Computed values

| Crystal | Symmetry | Case | Method | Remark | Result |
|---|---|---|---|---|---|
| silicon carbide | F-43m, cubic | 1/6[11-2](111) slip, glide-type plane, not shuffle | HSE06 on r²SCAN geometries | not checked against measurements; the cell has little or no gap | unstable stacking energy, atoms relaxed only perpendicular to the fault plane 3145 mJ/m²; generalized stacking fault energy (GSFE) at the end of the slip path, relaxed only normal to the fault plane 6.3 mJ/m² |
| gallium phosphide | F-43m, cubic | 1/2[1-10](111) slip, shuffle set, free-electron concentration of 10×10²⁰ cm⁻³ | PBEsol on r²SCAN geometries | not checked against measurements | unstable stacking energy, atoms relaxed only perpendicular to the fault plane 1061 mJ/m² |
| AlP | F-43m | slip by 1/2[1-10] on (111), in the glide set | LDA on r²SCAN geometries | not checked against measurements | γus (normal and lateral relaxation) 1463 mJ/m² |
| GaSb | F-43m | slip by 1/2[1-10] on (111), in the shuffle set | r²SCAN | not checked against measurements | γus (normal and lateral relaxation) 981 mJ/m²; normalised shear displacement at the peak of the γ-line, relaxed laterally and along the normal 0.5 |
| gallium nitride | F-43m, cubic | 1/2[110](001) slip, slip between atomic layers separated by 1.12 Å | HSE06 on r²SCAN geometries | not checked against measurements | γus (normal and lateral relaxation) 5018 mJ/m² |
| germanium dioxide | P4_2/mnm, tetragonal | glide by [10-1] on the (101) slip plane, slip between atomic layers separated by 0.74 Å | HSE06 on r²SCAN geometries | not checked against measurements | unstable stacking energy, atoms relaxed only perpendicular to the fault plane 4305 mJ/m² |
| cadmium sulfide | P6_3mc, hexagonal | 1/3[2-1-10](0001) slip, on the shuffle plane | LDA on r²SCAN geometries | not checked against measurements | unstable stacking energy, atoms relaxed only perpendicular to the fault plane 566 mJ/m² |
| MoP | P-6m2 | slip by 1/3[2-1-10] on (01-11) | PBEsol on r²SCAN geometries | not checked against measurements | unstable stacking energy, atoms relaxed only perpendicular to the fault plane 2134 mJ/m² |